Calculated properties

GGA-PBEsol gives monoclinic Ba2CdB2O6 (space group #12) (uniaxial strain ∥ [010]: +2%) (remark: without LO-TO splitting) a maximum zone-center phonon frequency (no LO-TO splitting) of 1215 cm^-1.
r2SCAN meta-GGA predicts that rhombohedral BeCd4S2Se3 (space group #160) (remark: without LO-TO splitting) has a maximum zone-center phonon frequency (no LO-TO splitting) of 551 cm^-1.
GGA-PBEsol predicts that tetragonal ordered Hg0.5Zn0.5Te (space group #122) (at 4.5 GPa) has a lowest zone-center optical phonon frequency (negative if imaginary) of 15.44 cm^-1.
MACE-MPA-0 (machine-learned potential) predicts that trigonal Cd6S3Se2Te (space group #156) has an E_form of -0.6 eV atom⁻¹.
HSE06+D3(BJ) gives orthorhombic ordered InSBr0.5I0.5 (space group #25) a calculated smallest direct gap of 2.444 eV, an orientationally averaged effective hole mass (harmonic average) of 0.532 m0, a Hill shear modulus of 19.29 GPa, a polycrystalline Young's modulus (Hill) of 47.09 GPa and an isotropic Poisson ratio (VRH) of 0.220.
HSE03 gives rhombohedral CaMgPH (space group #166) ((11-20) biaxial strain, ε = -1%) a lowest zone-center optical phonon frequency (negative if imaginary) of 125.4 cm^-1.
r2SCAN meta-GGA gives rhombohedral PtZnF6 (space group #148) (fixed PtHgF6 cell) (remark: without LO-TO splitting) a maximum zone-center phonon frequency (no LO-TO splitting) of 595 cm^-1.
PET-MAD-S 1.6 (machine-learned potential) gives monoclinic Tl2SnZn2Te4 (space group #12) a bulk modulus of 22 GPa.
WC predicts that trigonal Na3ClBr2 (space group #164) has an electron effective mass of 0.34 m0.
DFT-LDA predicts that cubic MgYCuGa (space group #216) has a volume of 18 Å³ per atom.
r2SCAN meta-GGA predicts that tetragonal ordered Sc0.25Ga0.5Al0.25N (space group #111) ((100) biaxial strain, ε = -2.4%) has a length of lattice vector c of 4.416 Å, a calculated density of 4.760 g/cm^3, an avg. NN distance r_NN of 1.929 Å, a shortest Al–X distance (X in the first shell) of 1.892 Å, a maximum first-shell Al–neighbour separation r_max of 1.892 Å and a strain perpendicular to the (100) plane of 2.724 %.
PET-OMAD-S (machine-learned potential) predicts that orthorhombic TaMoAs2 (space group #44) (remark: without LO-TO splitting) has a maximum zone-center phonon frequency (no LO-TO splitting) of 275 cm^-1.
r2SCAN+D3(BJ) predicts that monoclinic SrKTlO2 (space group #12) has a total (electronic + ionic) dielectric constant of 12.
HSE06 hybrid DFT gives cubic RbKSe (space group #216) a calculated smallest direct gap of 3.047 eV.
rMS-RPBEl gives monoclinic Pd3PtSn4 (space group #6) an average DOS within approximately ±0.4 eV of the Fermi level of 0.262 states/eV per atom and a mixing enthalpy with respect to Pnma PdSn and Pnma PtSn of -8.182 meV atom⁻¹.
PET-MAD-S 1.6 (machine-learned potential) predicts that beta-SnTe (uniaxial strain ∥ [110]: +3%) has an energy relative to the unstrained structure of 3.333 meV atom⁻¹ and an axial stress under uniaxial loading (tensile positive) of 1.100 GPa.